Calculated properties

LDA on rescaled PBEsol geometries gives the step running along the [0001] direction on the (10-10) facet of cobalt metal in P63/mmc (monolayer-high step on the unreconstructed (3-1-20) vicinal surface, 6.1 Å wide terraces with closely spaced top two planes, edge termination second lowest in PBEsol energy, with 5-fold coordinated Co as its least coordinated atom) (remark: such dipoles came out smaller than the few measured ones) a step-edge dipole p_step per unit cell along the step (positive if the work function drops) of 0.319 D.